Computed values

- silanol-terminated SiO₂(101) in the α-cristobalite structure, α_OH = 4.9 OH/nm² (single silanols only), reaction O-WF5* + SiH4 → O-WHF4* + SiH3F (ligand swap with a co-reactant; following O-H* + WF6 → O-WF5* + HF; the grafted W is bonded to one O of the surface), 1.63 nm² cell: rev-vdW-DF2//r2SCAN+rVV10 (remark: not checked against measurements) adsorption energy before reaction (negative if bound) -0.24 eV, reaction energy (from the separated reactants to the separated products) 0.44 eV, reaction energy (from the separated reactants to the separated products, at the best site found) 0.48 eV, reaction energy (from the separated reactants to the adsorbed products, before desorption) 0.29 eV, desorption energy of the gaseous product 0.15 eV
- Si(111) whose top-layer Si atoms each carry one H, etch step I2(g) → I (on its neighbour I) + I (on the site's own Ge), with the surface's Ge-I parted, which frees I2 (the first reaction of I2 near the Ge-Si back bond of (*Si)GeI3), 1.15 nm² cell: r2SCAN+rVV10 (remark: not checked against measurements) adsorption energy before reaction (negative if bound) -0.57 eV, reaction energy (from the separated reactants to the product) -0.55 eV